Q: What does r2SCAN give for Rh3PbGe2 [P6/mmm]?
A: The G-modulus is 79 GPa and the Young's modulus is 204 GPa.

Q: What does r2SCAN give for rhombohedral Zr6ZnCl12 [R-3]?
A: The G-modulus is 17 GPa and the Young's modulus is 42 GPa.

Task: estimate the r²SCAN+rVV10 result for Li3YSb2 [P-3m1].
Answer: G-modulus 37 GPa and Young's modulus 89 GPa

Q: What does r²SCAN+rVV10 give for tetragonal SnZnK2Te4 [I-42m]?
A: The G-modulus is 14 GPa and the Young's modulus is 35 GPa.

Q: What does r²SCAN+rVV10 give for orthorhombic SrSbSe2F [Pca2_1]?
A: The G-modulus is 13 GPa and the Young's modulus is 33 GPa.

Q: What does r2SCAN give for trigonal Nb5C4N [P-3m1]?
A: The G-modulus is 194 GPa and the Young's modulus is 482 GPa.

Task: estimate the r2SCAN result for TiAuGa [R3m].
Answer: G-modulus 49 GPa and Young's modulus 130 GPa

Task: estimate the r²SCAN+rVV10 result for Na3TaO4 [P2/c].
Answer: G-modulus 55 GPa and Young's modulus 136 GPa

Q: What does r²SCAN+rVV10 give for monoclinic Ti2SeS3 [C2/m]?
A: The G-modulus is 28 GPa and the Young's modulus is 68 GPa.

Task: estimate the r²SCAN+U result for triclinic CrMg3Li6Si2O12 [P1].
Answer: G-modulus 47 GPa and Young's modulus 119 GPa

Q: What does r2SCAN give for hexagonal Pt2Te [P6_3/mmc]?
A: The G-modulus is 48 GPa and the Young's modulus is 132 GPa.

Q: What does r²SCAN+rVV10 give for PbBi2Te4 [C2/c]?
A: The G-modulus is 18 GPa and the Young's modulus is 44 GPa.

Q: What does r²SCAN+U give for cubic MoO2 [Fm-3m]?
A: The G-modulus is 178 GPa and the Young's modulus is 444 GPa.

Task: estimate the r2SCAN result for PtSe [P42/mmc].
Answer: G-modulus 25 GPa and Young's modulus 71 GPa

Q: What does r²SCAN+rVV10 give for orthorhombic ThBe2B2O7 [Pmn2_1]?
A: The G-modulus is 118 GPa and the Young's modulus is 294 GPa.

Task: estimate the r²SCAN+rVV10 result for orthorhombic Al2BeSe4 [Pnma].
Answer: G-modulus 45 GPa and Young's modulus 113 GPa